Task: estimate the r²SCAN result for the (101) surface of ScFe2Ir4Zn (space group P4/mmm).
Answer: work function 4.23 eV

Q: What does r²SCAN give for MoIrAl3 (space group P-3m1, no. 164)?
A: The density is 8.01 g/cm³, the energy above competing phases is 88 meV/atom, the cohesive energy is 5.27 eV/atom and the states at Fermi level is 0.25 per eV per atom.

Q: What does r2SCAN+rVV10 give for Zn3SnO5 (space group Pmn21, no. 31)?
A: The volume is 11.6 Å³ per atom.

Q: What does r2SCAN+rVV10 give for YMnB (space group Cmcm, no. 63)?
A: The density is 5.05 g/cm³, the cohesive energy is 4.96 eV/atom and the states at Fermi level is 0.456 per eV per atom.

Task: estimate the r²SCAN result for CoNi2Ge2 (space group P21/m, no. 11).
Answer: largest atomic moment 0.72 μB, magnetisation 0.00 T, size of the spin polarisation at Fermi level 0.00 % and lead of parallel spins over the best other order -9 meV per magnetic atom

Task: estimate the r²SCAN result for the (11-22) surface of Zr5Pt3C (space group P63/mcm).
Answer: surface energy 1.85 J/m²

Task: estimate the PBEsol+DMFT at 600 K result for KBaRuH6 (space group I-4m2, no. 119) (double counting: following, bands: pbesol, kelvin: 600).
Answer: share of one kind of magnetic ion in the states at the poorer edge of the gap by DMFT 81 %

Q: What does r2SCAN+U give for V3O4 (space group I41md, no. 109)?
A: The largest atomic moment is 1.81 μB, the magnetisation is 0.00 T and the lead of parallel spins over the best other order is -68.4 meV per magnetic atom.